Calculated properties

With r2SCAN+rVV10, we obtain for NaInO2 (R-3m) a volume of 12.2 Å³ per atom.
Calculations on PdNiSi (P4/nmm, #129) with r²SCAN yield a formation energy of -0.65 eV per atom.
With r2SCAN+rVV10, we obtain for BiGaS3 (P21/m) a magnetic moment of 0.00 μB per atom.
Calculations on Pd2Ti3(103) surface (I4/mmm, #139) with r²SCAN yield a surface energy of 2.04 J/m².